[r2SCAN] InS (space group Pnnm), [001] axis strained uniaxially by +1%: orientationally averaged effective hole mass (harmonic average) = 0.551 m₀, elastic strain energy = 0.487 meV/atom, applied uniaxial stress (σ > 0 for tension) = 0.619 GPa
[TASK] Rb2MgZnF6 (space group Fm-3m) (remark: doubtful): orientationally averaged effective hole mass (harmonic average) = 5.207 m₀
[r²SCAN+D3(BJ)-ATM] Ge2H6O2Se (space group Cmcm), with the lattice vectors of Ge2H6O2S (remark: doubtful): orientationally averaged effective hole mass (harmonic average) = 1.238 m₀
[r2SCAN] MgAl2Se2S2 (space group C2) (remark: doubtful): orientationally averaged effective hole mass (harmonic average) = 1.390 m₀
[PBEsol] AgBi2S3Cl (space group P21/m), -1% (001) biaxial strain: orientationally averaged effective hole mass (harmonic average) = 0.492 m₀, elastic strain energy = 1.122 meV/atom, avg. in-plane stress (+ = tension) = -0.690 GPa
[r²SCAN+D3(BJ)] C18H10Cl2O2Se2 (space group P-1), at 2 gigapascals (remark: doubtful): orientationally averaged effective hole mass (harmonic average) = 4.495 m₀
[rVV10] C2F3N (space group Cmc21), at 3 GPa (remark: doubtful): orientationally averaged effective hole mass (harmonic average) = 5.524 m₀
[TASK] Lu2CCl2 (space group R-3m), +2% uniaxial strain along [1-100] (remark: doubtful): orientationally averaged effective hole mass (harmonic average) = 1.108 m₀